Computed values

## Li4BiSe2I3 (space group P-3m1)
r2SCAN+D4 results
ΔHf: -1.11 eV per atom

## Cr3Ga2O8 (space group No. 1)
r2SCAN+U results
ΔHf: -2.18 eV per atom

## NbV2Cl6 (space group P-31c)
r2SCAN+U+rVV10 results
ΔHf: -1.43 eV per atom

## Co5Fe9Gd4 (space group No. 166)
PBE results
ΔHf: -0.10 eV per atom

## Rh2SrSb2 (space group No. 129)
r²SCAN results
ΔHf: -0.78 eV per atom

## K2Se2 (space group No. 189)
r²SCAN results
ΔHf: -1.12 eV per atom

## PtZnLa2O6 (space group No. 148)
HSE06 results
ΔHf: -2.29 eV per atom

## CaCsSb (space group No. 194)
PBE results
ΔHf: -0.62 eV per atom

## Au5Na3Si2 (space group No. 164)
r²SCAN results
ΔHf: -0.23 eV per atom

## monoclinic CuF2
HSE06 results
ΔHf: -1.86 eV per atom
measured: formation enthalpy = -126.9 kcal/mol, or -1.834 eV/atom (298 K)

## β-Ta2H
r²SCAN results
ΔHf: -0.19 eV per atom
measured: Ta2H (phase not stated): formation enthalpy = -0.113 eV/atom (single crystal, 298 K)

## GaPtTa (space group No. 216)
r²SCAN results
ΔHf: -0.69 eV per atom